We ran hybrid DFT (HSE06) on MgHgCd2S4 (space group Pmm2) and found that its heat of formation is -0.8 eV per atom.
When GaCuBeTe3 (space group Cm) is calculated with hybrid DFT (HSE06), the softest optical mode frequency at q = 0 (negative if unstable) is 58.12 cm-1.
We ran PET-OMat-S (machine-learned potential) on Mn2CaSb2 (space group P21/m) (on the lattice of CaMn2Bi2) (remark: without LO-TO splitting) and found that its highest optical phonon frequency at Γ is 200 cm-1.
When Al3CuRhPt (space group Pmm2) is calculated with DFT-PBEsol, the bulk resistivity at room temperature is 19 micro-ohm cm.